{"compound": "HCl-covered Si(111):H (one H atop each top-layer Si atom, 0.9 adsorbed HCl per nm²)", "system": "1.15 nm² surface cell", "method": "r2SCAN+rVV10", "remark": "a rebuilt layer, which a real surface needn't reach; from a provisional projection", "average back-bond ICOHP to Si before surface modification (bonds that stay intact, surface Si that receives 1 added Cl) [eV]": -5.55, "back-bond strength as mean ICOHP after modification, intact Si–Si bonds of surface Si bonded to 1 added Cl [eV]": -5.58}